Computed values

crystal  system  method  remark  adsorption energy (negative if bound) [eV]
Al(CH3)3 adsorbed on Ru(0001) already carrying 5.9 Cl adatoms per square nanometre  1.02 nm² surface supercell  r2SCAN+rVV10//rev-vdW-DF2  the same calculation in rev-vdW-DF2 missed its lab check on clean surfaces  -1.48
Rh(C2H4)2(acac) on Rh(111) with 10.2 Si atoms nm⁻² preadsorbed  1.57 nm² cell, acac: acetylacetonate  r2SCAN+rVV10//rev-vdW-DF2  the same calculation in rev-vdW-DF2 missed its lab check on clean surfaces; the surface itself rearranges; a bond is so stretched that an adsorbate may be little more than its pieces; an adsorbed state may be short-lived; the slab's lower magnetic state isn't used  -4.28